DFT results

PBE run on CdHgZnSe3 (space group P3m1), (11-20) surface, 6.4 Å film finished: EA = 4.35 eV
PBEsol run on rhombohedral GaN (gallium(III) nitride) (space group R-3m), (11-20) slab, thickness t = 6.3 Å finished: EA = 3.69 eV; vs experiment: GaN (P63mc): electron affinity 4.1 eV